First-principles data

When BaCr2O5 (space group Pmmn, no. 59) (uniaxially strained by +4.5% along [001]) is calculated with PBEsol+U, the largest spin moment on one atom is 2.020 μB.

We ran GGA-PBEsol on PtZnPb2O6 (space group R3, no. 146) (R3-ordered, unlike-pair fraction 68%) and found that its lattice constant a is 5.605 Å, its lattice constant c is 13.95 Å, its density is 10.12 g/cm³ and its mean distance to the nearest neighbour is 2.076 Å.

We ran TM on In3GaTeSe3 (space group R3m, no. 160) (uniaxially strained by -1.6% along [11-20]) and found that its calculated smallest direct gap is 0.320 eV.

When AuCdAlTe3 (space group Cm, no. 8) is calculated with r²SCAN, the elastic Debye temperature is 174.8 K.

When Ga3Sn2 (space group R-3m, no. 166) is calculated with HSE, the volume is 22.9 Å³ per atom.

We ran r²SCAN on NaCaIrH6 (space group P4/nmm, no. 129) (under biaxial strain of +1.6% in the (001) plane, other dimensions fixed) and found that its calculated smallest direct gap is 3.751 eV.

When C4H10Se (space group P21, no. 4) (at p = 2 GPa) is calculated with HSE06+D3(BJ) (remark: doubtful: the cell isn't fully relaxed), the calculated smallest direct gap is 4.552 eV and the hole mass (harmonic mean over directions) is 3.028 m_e.

When Pd2Al3 (space group P63/mmc, no. 194) is calculated with optB88-vdW, the density of states within about 0.2 eV of the Fermi level is 0.416 states/eV per atom.

We ran LDA on HT-TiPtGe (remark: doubtful: the average over energy may be far from the value at the Fermi level itself, and can even change the other way) and found that its density of states within about 0.4 eV of the Fermi level is 0.483 states/eV per atom.

When Ti3Fe4Ga (space group P4/mmm, no. 123) is calculated with GGA-PBEsol, the elastic constant C44 is 80.39 GPa, the Poisson's ratio (Hill average) is 0.290, the longitudinal speed of sound in a polycrystal is 6.809 km/s, the transverse speed of sound in a polycrystal is 3.700 km/s and the elastic Debye temperature is 534.8 K.

We ran GGA-PBEsol on MgLaNi2Ga2 (space group P-3m1, no. 164) ((0001)-plane biaxial strain: +0.8%) and found that its density of states within about 0.2 eV of the Fermi level is 0.633 states/eV per atom, its energy relative to the unstrained cell is 1.167 meV/atom and its mean in-plane stress, positive in tension is 1.596 GPa.

We ran r²SCAN on LaTa2Fe3 (space group P4/mmm, no. 123) (magnetic moments reversed on every other (110) plane) and found that its magnetic moment is 0.00 μB per atom.

We ran r2SCAN+D4 on Mg2HgZn2Se5 (space group I-4m2, no. 119) and found that its electron effective mass is 0.15 electron masses.

When ordered Mg0.5Cd0.5B2 (space group Pmmm, no. 47) is calculated with r2SCAN+D4, the density of states within about 0.4 eV of the Fermi level is 0.190 states/eV per atom.

We ran LDA on CsLiZnTe2 (space group I-4m2, no. 119) and found that its electron effective mass is 0.17 electron masses.

We ran MACE-MPA-0 (machine-learned potential) on CoTi2Cu2 (space group P-3m1, no. 164) and found that its volume is 13.5 Å³ per atom.

We ran rVV10 on Re3Se2Te4 (space group P-6m2, no. 187) and found that its density of states within about 0.2 eV of the Fermi level is 0.831 states/eV per atom, its spin polarisation near the Fermi level is 29.53 % and its largest spin moment on one atom is 0.711 μB.

We ran LDA on Mg3LiHg2 (space group P4/mmm, no. 123) and found that its density of states within about 0.2 eV of the Fermi level is 0.273 states/eV per atom.

We ran HSE on LiBi4Nb3O14 (space group C2/c, no. 15) and found that its calculated smallest direct gap is 4.075 eV. In the lab, it shows a band gap of 3.0 eV.

When K2CuAuI6 (space group I4/mmm, no. 139) is calculated with vdW-DF-C09, the volume is 36.4 Å³ per atom.

We ran PBEsol+DMFT on Ca2Cr2O5 (space group P4/mmm, no. 123) (lattice parameters set to Ca2Ti2O5 values) and found that its largest lasting moment of a d shell in the paramagnet is 2.843 μB and its largest instantaneous moment of a d shell is 2.997 μB.

We ran SevenNet-l3i5+D3(BJ) (machine-learned potential) on C4H12Br2CuN20 (space group P4nc, no. 104) and found that its volume is 10.7 Å³ per atom.

When In3GaP3Bi (space group Cm, no. 8) is calculated with revTPSS, the reflectance at 589 nm is 39.83 %, the refractive index at 589 nm is 3.994, the extinction coefficient at 589 nm is 1.269, the refractive index at 193 nm is 1.022 and the extinction coefficient at 193 nm is 2.326.

We ran GGA-PBEsol on VWB2 (space group Amm2, no. 38) and found that its volume is 9.6 Å³ per atom.

When MnAgCuAl (space group F-43m, no. 216) ((001)-plane biaxial strain: +1%) is calculated with mBEEF, the density of states within about 0.2 eV of the Fermi level is 0.344 states/eV per atom, the mean Fermi velocity is 8.058 10⁵ m/s, the spin polarisation near the Fermi level is -24.77 % and the largest spin moment on one atom is 3.969 μB.

When SiTe2 (space group I4/mcm, no. 140) is calculated with HSE06+D3, the volume is 39.1 Å³ per atom.

We ran rVV10 on C8H6S2 (space group P21/c) (+1.2% shear strain between [001] and [010]) (remark: without LO-TO splitting) and found that its highest zone-center phonon is 3166 cm⁻¹.

We ran LDA on VWCN (space group P3m1, no. 156) (uniaxially strained by +1.6% along [1-100], zero transverse strain) and found that its density of states within about 0.2 eV of the Fermi level is 0.561 states/eV per atom.

When PSF3 (space group Pmn21, no. 31) (at p = 8 GPa) is calculated with DD-r2SCANH, the calculated smallest direct gap is 8.375 eV.

When ZnAl2O4 (space group Cmcm, no. 63) is calculated with SevenNet-l3i5+D3(BJ) (machine-learned potential), the shear modulus (Hill average) is 83.86 GPa, the Young's modulus (Hill average) is 221.0 GPa, the Poisson's ratio (Hill average) is 0.318, the longitudinal speed of sound in a polycrystal is 7.944 km/s, the transverse speed of sound in a polycrystal is 4.106 km/s and the elastic Debye temperature is 664.3 K. Experiment gives ZnAl2O4 (Fd-3m) a Young's modulus of 230 GPa (ceramic). Experiment gives ZnAl2O4 (gahnite, Fd-3m) a shear modulus of 95.1 GPa (Voigt-Reuss-Hill average, Brillouin scattering).

We ran PET-MAD-S 1.6 (machine-learned potential) on Zn2Pb2AsP2Sb (space group P1, no. 1) and found that its volume is 26.6 Å³ per atom.

We ran GGA-PBEsol on BaMoS4 (space group I41/a, no. 88) (remark: without LO-TO splitting) and found that its highest zone-center phonon is 493 cm⁻¹.